{"compound": "cubic lithium sulphide", "system": "-2% equibiaxial strain in (001)", "method": "DFT (PBEsol)", "crystallographic density Dx [g cm⁻³]": 1.740, "⟨dNN⟩ [Å]": 2.424, "d_min(S–first shell) [Å]": 2.424, "largest S–ligand distance in the first coordination shell [Å]": 2.424, "perpendicular strain ε⊥ along the (001) normal [%]": 0.979, "experimental value": "unstrained Li2S (Fm-3m): density 1.66 g/cm³ (given as specific gravity)"}
{"compound": "rhombohedral scandium trifluoride", "space_group": "R-3c", "method": "DFT (PBE)", "crystallographic density Dx [g cm⁻³]": 2.515, "⟨dNN⟩ [Å]": 2.035, "unit-cell edge length a [Å]": 5.751, "unit-cell edge length c [Å]": 14.10, "average nearest-neighbor distance at the 6-coordinate Sc site [Å]": 2.035, "experimental value": "density 2.62 g/cm³"}
{"compound": "Hf1 Pb3 S9 Ti2", "space_group": "Cmmm", "method": "DFT (r2SCAN)", "crystallographic density Dx [g cm⁻³]": 5.677, "⟨dNN⟩ [Å]": 2.488, "unit-cell edge length a [Å]": 6.859, "length of lattice vector b [Å]": 21.00, "unit-cell edge length c [Å]": 4.811, "average nearest-neighbor distance at the 2-coordinate S site [Å]": 2.440}
{"compound": "C2 N3 Ti4 W1", "space_group": "R3m", "method": "DFT (r2SCAN)", "crystallographic density Dx [g cm⁻³]": 7.425, "⟨dNN⟩ [Å]": 2.129, "unit-cell edge length a [Å]": 3.028, "unit-cell edge length c [Å]": 37.28, "average nearest-neighbor distance at the 6-coordinate W site [Å]": 2.172}
{"compound": "rocksalt lead(II) selenide", "space_group": "Fm-3m", "method": "rev-vdW-DF2", "crystallographic density Dx [g cm⁻³]": 8.095, "⟨dNN⟩ [Å]": 3.085, "unit-cell edge length a [Å]": 6.169, "min. NN distance for Pb [Å]": 3.085, "experimental value": "density 8.1 g/cm³ (clausthalite, 288 K), a = 6.125 Å (cubic)"}
{"compound": "antifluorite potassium bromoplatinate", "method": "DFT (PBE)", "crystallographic density Dx [g cm⁻³]": 4.231, "⟨dNN⟩ [Å]": 2.776, "unit-cell edge length a [Å]": 10.57, "mean first-shell distance ⟨R⟩ for the Br site [Å]": 2.501, "experimental value": "density 4.66 g/cm³, a = 10.35 Å (K2PtCl6 type)"}
{"compound": "AgInTe2", "space_group": "P-4m2", "method": "DFT (PBE)", "crystallographic density Dx [g cm⁻³]": 5.648, "⟨dNN⟩ [Å]": 2.821, "unit-cell edge length a [Å]": 4.606, "unit-cell edge length c [Å]": 6.623, "average nearest-neighbor distance at the 4-coordinate Ag site [Å]": 2.806, "experimental value": "AgInTe2 (chalcopyrite, I-42d): density 6.12 g/cm³ (X-ray)"}
{"compound": "Cd1 Mg2 Te4 Zn1", "space_group": "Cm", "method": "DFT (PBE)", "crystallographic density Dx [g cm⁻³]": 4.548, "⟨dNN⟩ [Å]": 2.755, "unit-cell edge length a [Å]": 14.95, "length of lattice vector b [Å]": 9.091, "unit-cell edge length c [Å]": 10.88, "∠(a, c) of the conventional cell [deg]": 133.3}
{"compound": "Ge1 S4 Sb1 Sc1", "space_group": "I-4m2", "method": "DFT (PBE)", "crystallographic density Dx [g cm⁻³]": 3.930, "⟨dNN⟩ [Å]": 2.631, "unit-cell edge length a [Å]": 5.382, "unit-cell edge length c [Å]": 10.72, "average nearest-neighbor distance at the 6-coordinate Sc site [Å]": 2.644}
{"compound": "Al2 Ca1 Hf1 O6", "space_group": "P4/mmm", "method": "DFT (r2SCAN)", "crystallographic density Dx [g cm⁻³]": 6.326, "⟨dNN⟩ [Å]": 1.962, "unit-cell edge length a [Å]": 3.636, "unit-cell edge length c [Å]": 7.315, "average nearest-neighbor distance at the 12-coordinate Ca site [Å]": 2.680}
{"compound": "C1 Cd3 Te1", "space_group": "Pmmm", "method": "DFT (PBE)", "crystallographic density Dx [g cm⁻³]": 6.768, "⟨dNN⟩ [Å]": 2.438, "unit-cell edge length a [Å]": 3.830, "length of lattice vector b [Å]": 4.329, "unit-cell edge length c [Å]": 7.056, "average nearest-neighbor distance at the 4-coordinate Te site [Å]": 2.929}
{"compound": "C1 Si3", "space_group": "Pm", "method": "DFT (PBEsol)", "crystallographic density Dx [g cm⁻³]": 2.720, "⟨dNN⟩ [Å]": 1.953, "unit-cell edge length a [Å]": 6.104, "length of lattice vector b [Å]": 3.328, "unit-cell edge length c [Å]": 8.677, "∠(a, c) of the conventional cell [deg]": 90.89}
{"compound": "I1 Ni2 P1", "space_group": "Pmn21", "method": "DFT (PBE)", "crystallographic density Dx [g cm⁻³]": 6.126, "⟨dNN⟩ [Å]": 2.309, "unit-cell edge length a [Å]": 3.485, "length of lattice vector b [Å]": 6.846, "unit-cell edge length c [Å]": 6.255, "average nearest-neighbor distance at the 4-coordinate Ni site [Å]": 2.328}
{"compound": "Y2ScBN4", "space_group": "Cm", "method": "DFT (PBEsol)", "crystallographic density Dx [g cm⁻³]": 3.891, "⟨dNN⟩ [Å]": 1.794, "unit-cell edge length a [Å]": 11.32, "length of lattice vector b [Å]": 3.822, "unit-cell edge length c [Å]": 6.721, "∠(a, c) of the conventional cell [deg]": 121.8}
{"compound": "Ge1 Mg1 O2", "space_group": "Amm2", "method": "PBE+D3(BJ)", "crystallographic density Dx [g cm⁻³]": 4.624, "⟨dNN⟩ [Å]": 1.995, "unit-cell edge length a [Å]": 3.018, "length of lattice vector b [Å]": 3.103, "unit-cell edge length c [Å]": 9.889, "average nearest-neighbor distance at the 5-coordinate Ge site [Å]": 2.141}
{"compound": "Cr1 Ga1 Mn2 N1", "space_group": "P4/mmm", "system": "P4/mmm atomic arrangement with 67% mixed pairs", "method": "DFT-LDA", "crystallographic density Dx [g cm⁻³]": 7.988, "⟨dNN⟩ [Å]": 2.005}
{"compound": "As2 Ti1 Zr1", "space_group": "P3m1", "system": "P3m1 atomic arrangement with 23% mixed pairs", "method": "DFT (PBEsol)", "crystallographic density Dx [g cm⁻³]": 6.534, "⟨dNN⟩ [Å]": 2.595, "unit-cell edge length a [Å]": 3.698, "unit-cell edge length c [Å]": 24.80}
{"compound": "C2 La6 Pb1 Zn1", "space_group": "P4/mmm", "method": "DFT (PBEsol)", "crystallographic density Dx [g cm⁻³]": 6.916, "⟨dNN⟩ [Å]": 2.775, "unit-cell edge length a [Å]": 5.138, "unit-cell edge length c [Å]": 10.28, "average nearest-neighbor distance at the 12-coordinate Pb site [Å]": 3.667}
{"compound": "O7 Sc1 Si2 Y1", "space_group": "C2/m", "system": "C2 atomic arrangement with 67% mixed pairs", "method": "DFT (PBE)", "crystallographic density Dx [g cm⁻³]": 3.648, "⟨dNN⟩ [Å]": 1.740, "unit-cell edge length a [Å]": 10.44, "length of lattice vector b [Å]": 8.765, "unit-cell edge length c [Å]": 6.756, "∠(a, c) of the conventional cell [deg]": 117.2}
{"compound": "Al1 In1 N2", "space_group": "P4/mmm", "method": "DFT (PBE)", "crystallographic density Dx [g cm⁻³]": 6.392, "⟨dNN⟩ [Å]": 2.225, "unit-cell edge length a [Å]": 3.148, "unit-cell edge length c [Å]": 4.450, "average nearest-neighbor distance at the 6-coordinate Al site [Å]": 2.226}
{"compound": "Ba2Ge2Se3Te3", "space_group": "Cm", "method": "DFT-LDA", "crystallographic density Dx [g cm⁻³]": 5.959, "⟨dNN⟩ [Å]": 2.740, "unit-cell edge length a [Å]": 15.84, "length of lattice vector b [Å]": 4.169, "unit-cell edge length c [Å]": 8.782, "∠(a, c) of the conventional cell [deg]": 92.37}
{"compound": "titanium monocarbide", "space_group": "R3m", "method": "DFT (PBEsol)", "crystallographic density Dx [g cm⁻³]": 3.769, "⟨dNN⟩ [Å]": 1.859, "unit-cell edge length a [Å]": 3.278, "unit-cell edge length c [Å]": 34.01, "mean first-shell distance ⟨R⟩ for the Ti site [Å]": 2.025, "experimental value": "TiC (Fm-3m): density 4.91 g/cm³ (293 K)"}
{"compound": "B1 Cu2 Ga1 Te4", "space_group": "I-4", "method": "DFT (PBEsol)", "crystallographic density Dx [g cm⁻³]": 6.215, "⟨dNN⟩ [Å]": 2.400, "unit-cell edge length a [Å]": 5.802, "unit-cell edge length c [Å]": 11.40, "mean first-shell distance ⟨R⟩ for the Te site [Å]": 2.297}
{"compound": "Ni2 O6 Ru1 Sc1", "space_group": "R3", "method": "DFT (PBE)", "remark": "not the ground state", "crystallographic density Dx [g cm⁻³]": 5.665, "unit-cell edge length a [Å]": 5.095}
{"compound": "NbTiO4", "space_group": "Pmn21", "method": "DFT (r2SCAN)", "crystallographic density Dx [g cm⁻³]": 5.092, "⟨dNN⟩ [Å]": 1.970, "unit-cell edge length a [Å]": 2.962, "length of lattice vector b [Å]": 9.497, "unit-cell edge length c [Å]": 4.748, "average nearest-neighbor distance at the 6-coordinate Ti site [Å]": 1.977}
{"compound": "As2Sn2O7", "space_group": "Fd-3m", "method": "DFT (r2SCAN)", "crystallographic density Dx [g cm⁻³]": 6.168, "⟨dNN⟩ [Å]": 2.084, "unit-cell edge length a [Å]": 10.24, "average nearest-neighbor distance at the 8-coordinate As site [Å]": 2.385}
{"compound": "C3 Ge1 Sn1 Ti3", "space_group": "Pm", "method": "DFT (PBEsol)", "crystallographic density Dx [g cm⁻³]": 5.081, "⟨dNN⟩ [Å]": 2.046, "unit-cell edge length a [Å]": 5.674, "length of lattice vector b [Å]": 3.558, "unit-cell edge length c [Å]": 6.546, "∠(a, c) of the conventional cell [deg]": 113.5}
{"compound": "Cd1 N2 Zr1", "space_group": "R-3m", "method": "DFT (PBE)", "crystallographic density Dx [g cm⁻³]": 7.313, "⟨dNN⟩ [Å]": 2.304, "unit-cell edge length a [Å]": 3.339, "unit-cell edge length c [Å]": 16.34, "average nearest-neighbor distance at the 6-coordinate Cd site [Å]": 2.492}
{"compound": "InAl3O6", "space_group": "R32", "system": "R3 order with 38% unlike pairs", "method": "DFT (PBE)", "crystallographic density Dx [g cm⁻³]": 4.944, "⟨dNN⟩ [Å]": 1.910, "unit-cell edge length a [Å]": 5.006, "unit-cell edge length c [Å]": 27.09}
{"compound": "Ge1 N8 Sn5", "space_group": "F-43m", "system": "ε_[001] = -1.5%, uniaxial", "method": "DFT (r2SCAN)", "crystallographic density Dx [g cm⁻³]": 7.330, "⟨dNN⟩ [Å]": 2.048, "d_min(Ge–first shell) [Å]": 1.964, "largest Ge–ligand distance in the first coordination shell [Å]": 1.964, "mean transverse strain ε_trans [%]": 0.480}
{"compound": "Co2 Pt1 Ru1 Si8", "space_group": "Pmmm", "method": "DFT (PBEsol)", "crystallographic density Dx [g cm⁻³]": 6.389, "⟨dNN⟩ [Å]": 2.325, "unit-cell edge length a [Å]": 3.792, "length of lattice vector b [Å]": 5.792, "unit-cell edge length c [Å]": 7.558, "average nearest-neighbor distance at the 8-coordinate Pt site [Å]": 2.495}
{"compound": "Fe2Co2Mn", "space_group": "I4mm", "method": "DFT-LDA", "crystallographic density Dx [g cm⁻³]": 9.755, "⟨dNN⟩ [Å]": 2.374, "unit-cell edge length a [Å]": 2.386, "unit-cell edge length c [Å]": 17.02, "average nearest-neighbor distance at the 12-coordinate Mn site [Å]": 2.393}